1. hydroxylated α-cristobalite SiO$_2$(101) (single silanols, 4.9 OH/nm²), gain peak (mostly the C-H stretch of CH bonded to two C and Ir) in the infrared difference spectrum (after less before, reacting groups only, field normal to the surface, 20 cm-1 line width) of the step O-H* + Ir(MeCp)(chd) → O-Ir(chd)* + MeCpH (chd = 1,3-cyclohexadiene), slab model with a cell area of 1.6 nm²: r2SCAN+rVV10 (remark: not checked against measurements; the product may have lower forms) IR band strength gained per cell, quoted for a single line with the same peak height 6.5 km/mol
2. 4H-SiC(0001), with one H on each top Si atom, gain peak (mostly the antisymmetric deformation of CH3 bonded to N; the lower in wavenumber of 2 such) in the infrared difference spectrum (after less before, reacting groups only, field normal to the surface, 20 cm-1 line width) of the step Si-H* + Hf(NMe2)4 → Si-Hf(NMe2)3* + HNMe2, 1.0 nm² cell: r2SCAN+rVV10 (remark: not checked against measurements; the product may have lower forms) IR band strength gained per cell, quoted for a single line with the same peak height 18 km/mol
3. β-Si$_3$N$_4$(0001) surface terminated with 6.0 NH$_2$ and 6.0 NH per nm², gain peak (mostly the antisymmetric Si-N stretch of N bonded to Hf and two Si) in the infrared difference spectrum (after less before, reacting groups only, field normal to the surface, 20 cm-1 line width) of the step N-H* + N-Hf(NH2)3* → (N)2Hf(NH2)2* + NH3 (earlier: HfCl4 binds at N-H and loses Cl as HCl, then NH3 replaces the grafted group's Cl with NH2, releasing HCl (three times)), slab model with a cell area of 1.5 nm²: r2SCAN+rVV10 (remark: not checked against measurements; the product may have lower forms) IR band strength gained per cell, quoted for a single line with the same peak height 36 km/mol
4. pristine Rh(111), gain peak (mostly the umbrella of CH3 bonded to three Rh) in the infrared difference spectrum (after less before, reacting groups only, field normal to the surface, 20 cm-1 line width) of the step InMe3 → InMe2* + Me*, slab model with a cell area of 1.0 nm²: r2SCAN+rVV10 (remark: not checked against measurements; the product may have lower forms) IR band strength gained per cell, quoted for a single line with the same peak height 7.1 km/mol
5. pristine Mo(110), gain peak (mostly the umbrella of CH3 bonded to C; the 2nd highest in wavenumber of 3 such) in the infrared difference spectrum (after less before, reacting groups only, field normal to the surface, 20 cm-1 line width) of the step ZnEt2 → ZnEt* + Et*, slab model with a cell area of 1.1 nm²: r2SCAN+rVV10 (remark: not checked against measurements; the product may have lower forms) IR band strength gained per cell, quoted for a single line with the same peak height 1.4 km/mol
6. hydroxylated monoclinic HfO2(-111), with 2.3 terminal OH and 2.3 bridging OH per nm², gain peak (mostly the O-H stretch of weakly hydrogen-bonded OH bonded to Hf) in the infrared difference spectrum (after less before, reacting groups only, field normal to the surface, 20 cm-1 line width) of the step O-H* + RuCp2 → O-Ru(C5H5)* + CpH, 1.3 nm² cell: r2SCAN+rVV10 (remark: not checked against measurements; the product may have lower forms) IR band strength gained per cell, quoted for a single line with the same peak height 6.9 km/mol
7. otherwise H-passivated Ge(001)-(2×1) surface, gain peak (mostly the symmetric B-H stretch of BH2 bonded to two Ge) in the infrared difference spectrum (after less before, reacting groups only, field normal to the surface, 20 cm-1 line width) of the step B2H6(g) → BH3* + BH3(g) (at the two atoms of one dimer (bare Ge and bare Ge)), slab model with a cell area of 2.6 nm²: r2SCAN+rVV10 (remark: not checked against measurements; the product may have lower forms) IR band strength gained per cell, quoted for a single line with the same peak height 25 km/mol
8. pristine Ru(0001), gain peak (mostly the rock of CH3 bonded to C) in the infrared difference spectrum (after less before, reacting groups only, field normal to the surface, 20 cm-1 line width) of the step ZnEt2 → ZnEt* + Et*, slab model with a cell area of 1.0 nm²: r2SCAN+rVV10 (remark: not checked against measurements; the product may have lower forms) IR band strength gained per cell, quoted for a single line with the same peak height 38 km/mol